Computed values

## gallium vanadate [Cmcm]
DFT (PBEsol) results
bulk modulus: 104 GPa

## Y6P5As [C2/m], neutral P vacancy (site 1 of 3), 36-atom cell, from the pure elements
DFT (PBEsol) results
ΔEf: 3.23 eV